Computed values

| Compound | Space group | Case | Method | Result |
|---|---|---|---|---|
| ordered Hf0.5Ti0.5Si | Pmc2_1 | +1.5% biaxial strain in the (001) plane | PBE | longest center-to-vertex distance in the Ti coordination polyhedron 2.804 Å; relative change in the (001) interplanar spacing -1.259 % |
| FeB-type titanium monosilicide | - | +1% uniaxial strain along [001] | PBE | longest center-to-vertex distance in the Ti coordination polyhedron 2.779 Å; mean transverse normal strain -0.213 % |
| VTi2HfS8 | Pmmm | - | PBE | longest center-to-vertex distance in the Ti coordination polyhedron 2.603 Å |
| Ti2PbBaO6 | Pmm2 | +1.5% biaxial strain in the (100) plane | PBE | longest center-to-vertex distance in the Ti coordination polyhedron 2.042 Å; relative change in the (100) interplanar spacing -1.060 % |
| Al4WTi | Amm2 | - | PBEsol | longest center-to-vertex distance in the Ti coordination polyhedron 2.895 Å |
| Pd2CoTi3Ge3 | Amm2 | +1% uniaxial strain along [001] | PBE | longest center-to-vertex distance in the Ti coordination polyhedron 3.046 Å; mean transverse normal strain -0.346 % |
| ordered Hf0.25Ti0.75Si | Pm | +2% biaxial strain in the (001) plane | r²SCAN | longest center-to-vertex distance in the Ti coordination polyhedron 2.814 Å; relative change in the (001) interplanar spacing -1.600 % |
| SnTiZr2S8 | C2/m | +1.6% biaxial strain in the (100) plane | PBE | longest center-to-vertex distance in the Ti coordination polyhedron 2.468 Å; relative change in the (100) interplanar spacing -1.504 % |
| Pb2HfTiO6 | Pmm2 | -0.75% uniaxial strain along [010] | PBE | longest center-to-vertex distance in the Ti coordination polyhedron 2.061 Å; mean transverse normal strain 0.349 % |
| TiGeSi | Fdd2 | at 4.5 GPa | PBE | longest center-to-vertex distance in the Ti coordination polyhedron 2.814 Å; volume strain εV -3.303 % |
| TiSiO4 (titanium orthosilicate) | P2 | +3.6% biaxial strain in the (001) plane | PBE | longest center-to-vertex distance in the Ti coordination polyhedron 1.854 Å; relative change in the (001) interplanar spacing -3.240 % |
| Ti2HfN3 | C2/m | -1.5% biaxial strain in the (001) plane | PBEsol | longest center-to-vertex distance in the Ti coordination polyhedron 2.185 Å; relative change in the (001) interplanar spacing 1.025 % |